With DFT (PBE), we obtain for a neutral indium vacancy defect (next to 3 As and 1 Sb) in rhombohedral In3GaAs2Sb2 (R3m, #160) (calculated in a cell of 32 atoms) an average outward displacement of the defect's nearest neighbors of -0.321 angstrom and a maximum host-atom displacement of 0.570 angstrom. With DFT (PBEsol), we obtain for a neutral gallium vacancy defect in rhombohedral YGaO3 (R32, #155) (calculated in a cell of 40 atoms) an average outward displacement of the defect's nearest neighbors of 0.195 angstrom and a maximum host-atom displacement of 1.155 angstrom. Calculations on a neutral Ti vacancy (site 6 of 8) in Ti2SiGe (Pm) (32-atom cell) with DFT (PBEsol) yield an average outward displacement of the defect's nearest neighbors of -0.044 angstrom and a maximum host-atom displacement of 0.102 angstrom. With r2SCAN meta-GGA, we obtain for a neutral strontium vacancy defect in Ruddlesden-Popper Sr2MnO4 (calculated in a cell of 28 atoms) an average outward displacement of the defect's nearest neighbors of 0.083 angstrom and a maximum host-atom displacement of 0.212 angstrom. Calculations on a neutral lanthanum vacancy defect in hexagonal La3AgGeS7 (P6_3, #173) (calculated in a cell of 24 atoms) with DFT (PBE) yield an average outward displacement of the defect's nearest neighbors of -0.019 angstrom and a maximum host-atom displacement of 1.220 angstrom. With r2SCAN meta-GGA, we obtain for a neutral Ti-on-Hf antisite in HfTi3N4 (Pm-3m) (32-atom cell) an average outward displacement of the defect's nearest neighbors of -0.026 angstrom and a maximum host-atom displacement of 0.040 angstrom. With DFT (PBE), we obtain for a neutral Na-on-Hg antisite in Na2HgO2 (I4/mmm) (25-atom cell) an average outward displacement of the defect's nearest neighbors of 0.154 angstrom and a maximum host-atom displacement of 0.154 angstrom. With PBE+D3(BJ), we obtain for a neutral selenium antisite on the sulfur site (next to 3 In) in trigonal InGa3Se2S2 (P3m1, #156) (calculated in a cell of 32 atoms) an average outward displacement of the defect's nearest neighbors of 0.023 angstrom and a maximum host-atom displacement of 0.032 angstrom.